Calculated properties

the AlH* → Al* + H* step on the (110) surface of RuAl with mixed Al/Ru termination was studied in harmonic transition-state theory on rev-vdW-DF2 (remark: this method missed its lab check on barriers), where its common logarithm of the rate constant of the back reaction in s⁻¹ per site, at 300 °C and unit coverages equals 11.3. the reaction Ru(CH3CH)Cp(CO)2* → RuCp(CO)2* + CH3CH* on Ru(10-11) was studied in harmonic transition-state theory on rev-vdW-DF2 (remark: this method missed its lab check on barriers; a lower path, on which other bonds change too, may exist), where its common logarithm of the rate constant of the back reaction in s⁻¹ per site, at 300 °C and unit coverages equals 6.4. the reaction AlH(CH3)2I* → Al(CH3)2I* + H* on Al/Cu-terminated θ-CuAl2(101) was studied in harmonic transition-state theory on optB88-vdW//rev-vdW-DF2 (remark: the same calculation in rev-vdW-DF2 missed its lab check on barriers; an adsorbate has partly split; the barrier may be far too high, as the path may not begin at the reactant's lowest pose; the path may not begin at the reactant's pose; no saddle was found on the path), where its common logarithm of the rate constant of the back reaction in s⁻¹ per site, at 300 °C and unit coverages equals 11.1. Within harmonic transition-state theory on rev-vdW-DF2, the reaction CHC* → CH* + C* on Ru/Si-terminated CsCl-type RuSi(110) precovered with 14.4 Si per nm² (0.97 nm² surface supercell) (remark: this method missed its lab check on clean surfaces' barriers; the surface itself rearranges; an adsorbed state may be short-lived) is found to have a common logarithm of the rate constant of the back reaction in s⁻¹ per site, at 300 °C and unit coverages of -11.3.